Computed values

DFT-r2SCAN gives cubic perovskite CsPbI3 an electron effective mass of 0.18 electron masses.
DFT-HSE06 predicts that Y2ZnPtO6 (space group C2/m, monoclinic) (remark: doubtful) has an electron effective mass of 1.66 electron masses.
DFT-r2SCAN gives Sn2Ta2O7 (space group C2/m, monoclinic) (+3% biaxial strain in the (001) plane) an electron effective mass of 1.03 electron masses.
DFT-PBEsol predicts that ScAgO2 (space group P3m1, trigonal) has an electron effective mass of 0.42 electron masses.
DFT-PBEsol gives Cs2CdSbH (space group P21/m, monoclinic) (on the lattice of Cs2CdAsH) an electron effective mass of 0.52 electron masses.
DFT-r2SCAN predicts that a freestanding sheet of BiSb3SeTe5 (+4% uniaxial strain in its plane, at right angles to a shortest lattice vector, other dimensions held) has an electron effective mass of 0.12 electron masses.
DFT-PBEsol gives ordered Cu2Si0.25Ge0.75S3 (space group P1, triclinic) an electron effective mass of 0.20 electron masses.
LAK gives CsAgAu2Se2 (space group C2/m, monoclinic) (+1.6% biaxial strain in the (001) plane) an electron effective mass of 0.41 electron masses.